Simulation summary

Crystal; Space group; Functional; Result
cesium lutetium copper sulfide CsLu2CuS4; No. 63; r2SCAN; electron effective mass 0.60 m_0
Y3Ni4Al2; C2/m; r2SCAN; average volume per atom 17.9 Å³ per atom